At the r²SCAN level, the (110) surface of CdHgS2 (Pmn21) (14.6 Å film) shows a surface energy γ of 0.30 J/m^2. According to BLYP, the (001) surface of rock-salt TiC (Fm-3m) (17.2 Å film) has a surface energy γ of 1.23 J/m^2. In the lab, TiC (Fm-3m) shows a mean surface energy of 1.19 J/m² (face).